DFT results

Within HSE06, the V_B–H_i pair in zinc-blende boron nitride (charge 0, spin 1, about C3v symmetry, nucleus: N with 4 B at 1.56 to 1.58 Å, 2.46 Å from the atom with the most spin, mean of 6 alike) is found to have an isotropic part of the nitrogen-14 hyperfine tensor of 3.01 MHz, a dipolar hyperfine coupling T of ¹⁴N (A∥ = A_iso + 2T) of 1.23 MHz, a quadrupolar coupling constant CQ for nitrogen-14 of 0.21 MHz, an asymmetry parameter of the electric-field-gradient (EFG) tensor of 0.08, a spin-up minus spin-down electron count in the atom's Voronoi cell of 0.038 electrons and a Ns↑ − Ns↓ in the atom's PAW sphere of 0.003 electrons.

Within r2SCAN on HSE06 geometries, the Cd_Al defect in aluminum nitride (AlN) (charge 0, spin 1/2, about C3v symmetry, nucleus: N with 3 Al at 1.90 Å and 1 Cd at 2.26 Å, with the most spin) (remark: in a test radical the isotropic part was over 25% off the all-electron value) is found to have an isotropic part of the nitrogen-14 hyperfine tensor of 30.6 MHz and a dipolar hyperfine coupling T of ¹⁴N (A∥ = A_iso + 2T) of 25.2 MHz.

The As_N–Ca_Ga pair in gallium nitride (GaN) (charge +2, spin 1/2, about C1 symmetry, nucleus: N with 3 Ga at 1.89 to 1.94 Å and 1 Ca at 2.17 Å, 3.13 Å from the atom with the most spin) was studied in r2SCAN on HSE06 geometries (remark: in a test radical the isotropic part was over 25% off the all-electron value), where its isotropic part of the nitrogen-14 hyperfine tensor equals 10.9 MHz and its dipolar hyperfine coupling T of ¹⁴N (A∥ = A_iso + 2T) equals 4.78 MHz.

Within DD-PBE0 on HSE06 geometries, B on Si's site next to Mg on Si's site in beta-Si3N4 [P63/m] (charge -2, spin 1/2, about Cs symmetry, nucleus: N with 1 B at 1.60 Å and 2 Si at 1.72 to 1.73 Å, 2.52 Å from the atom with the most spin, mean of 2 alike) is found to have an isotropic part of the nitrogen-14 hyperfine tensor of 7.51 MHz, a dipolar hyperfine coupling T of ¹⁴N (A∥ = A_iso + 2T) of 2.13 MHz, a quadrupolar coupling constant CQ for nitrogen-14 of -2.56 MHz and a spin-up minus spin-down electron count in the atom's Voronoi cell of 0.035 electrons.